At the rVV10 level, HfS6TiZr (P3m1) (-0.75% strain applied along the [11-20] axis) (remark: without LO-TO splitting) shows a highest Γ-point phonon frequency of 348 cm-1.